Computed values

Task: estimate the DFT-PBEsol result for BaPd2S4 (P21/m) (carriers: electrons, per-atom: 0.1).
Answer: superconducting temperature with 0.1 electrons per atom 24.8 K, superconducting temperature by anisotropic theory with 0.1 electrons per atom 24.5 K, electron-phonon coupling λ with 0.1 electrons per atom 2.38 and logarithmic mean energy of the phonons that couple with 0.1 electrons per atom 10.4 meV